First-principles data

Formula	System	Theory	Remark	Result
clean (100) surface of TiN	dicarbonyl(cyclopentadienyl)(ethyl)ruthenium adsorbed on a full inhibitor layer of acetylacetone (enol) (bound by Hacac → C5H7O2* + ½ H2; 3.4 per nm²), 1.78 nm² surface unit cell	transition-state theory on r2SCAN+rVV10	not checked against measurements; its electronic state is in doubt; with estimated vibrations	log10 of the molecular desorption rate constant in s⁻¹ at 150 °C 12.8
Si(100)-(2×1), with one OH and one H on each dimer, and every OH on the same side of the row	tetrakis(dimethylamido)hafnium adsorbed on a full inhibitor layer of (dimethylamino)trimethylsilane (bound by SiMe3(NMe2) + H* → SiC3H9* + C2H7N; 3.4 per nm²), 1.18 nm² cell	transition-state theory on optB88-vdW//r2SCAN+rVV10	not checked against measurements; with estimated vibrations	log10 of the molecular desorption rate constant in s⁻¹ at 150 °C 10.9; log10 of the molecular desorption rate constant in s⁻¹ at 250 °C 12.5
bare (110) face of tungsten	tetraisopropoxohafnium adsorbed on a full inhibitor layer of butanethiol (bound by BuSH → C4H9S* + ½ H2; 6.1 per nm²), 1.48 nm² surface unit cell	transition-state theory on r2SCAN+rVV10	not checked against measurements; with estimated vibrations	log10 of the molecular desorption rate constant in s⁻¹ at 150 °C 12.6
amorphous HfO2 with 6.7 OH per nm²	(cyclopentadienyl)tris(dimethylamido)hafnium adsorbed on a full inhibitor layer of 1-octanethiol (bound by OctSH + OH* → C8H17S* + H2O; 4.2 per nm²), 1.19 nm² cell	transition-state theory on optB88-vdW//r2SCAN+rVV10	not checked against measurements; one patch of a glass that a learned potential made; with estimated vibrations	log10 of the molecular desorption rate constant in s⁻¹ at 150 °C 8.7; log10 of the molecular desorption rate constant in s⁻¹ at 250 °C 10.7; log10 of the molecular desorption rate constant in s⁻¹ at 350 °C 12.1
bare Cu(111)	bis(diethylamino)silane adsorbed on a full inhibitor layer of aniline (bound by aniline → C6H6N* + ½ H2; 5.4 per nm²), 1.48 nm² cell	transition-state theory on optB88-vdW//r2SCAN+rVV10	not checked against measurements; with estimated vibrations	log10 of the molecular desorption rate constant in s⁻¹ at 150 °C 11.1; log10 of the molecular desorption rate constant in s⁻¹ at 250 °C 12.6
Cu2O(100) with 5.6 bridging OH per nm² (a model of copper's native oxide), carrying the product of O-H* + Ru(EtCp)(dmpd) → O-Ru(EtCp)* + Hdmpd	H2 adsorbed, 1.43 nm² cell	transition-state theory on HSE06-D3(BJ)//r2SCAN+rVV10	not checked against measurements; its electronic state is in doubt; the precursor's own reaction is doubtful	log10 of the molecular desorption rate constant in s⁻¹ at 150 °C 12.7; log10 of the molecular desorption rate constant in s⁻¹ at 250 °C 12.8; log10 of the molecular desorption rate constant in s⁻¹ at 350 °C 12.8; log10 of the molecular desorption rate constant in s⁻¹ at 450 °C 12.8
bare Ru(0001)	bis(ethylcyclopentadienyl)ruthenium adsorbed on a full inhibitor layer of chlorotrimethylsilane (bound by SiMe3Cl → SiC3H8Cl* + ½ H2; 2.5 per nm²), less one molecule per cell,, 1.57 nm² cell	transition-state theory on rev-vdW-DF2//r2SCAN+rVV10	not checked against measurements; a better pose may have been missed; the inhibitors move aside, over an unknown barrier; with estimated vibrations	log10 of the molecular desorption rate constant in s⁻¹ at 150 °C 11.9
methylated amorphous SiO2 (a model of SiOCH), with 2.8 Si-CH3 and 1.4 OH per nm²	bis(N,N'-diisopropylacetamidinato)cobalt adsorbed on a full inhibitor layer of (dimethylamino)trimethylsilane (bound by SiMe3(NMe2) + H* → SiC3H9* + C2H7N; 0.7 per nm²), 1.45 nm² cell	transition-state theory on optB88-vdW//r2SCAN+rVV10	not checked against measurements; one patch of a glass that a learned potential made; the slab may have a lower form; with estimated vibrations	log10 of the molecular desorption rate constant in s⁻¹ at 150 °C 6.7; log10 of the molecular desorption rate constant in s⁻¹ at 250 °C 9.3; log10 of the molecular desorption rate constant in s⁻¹ at 350 °C 11.0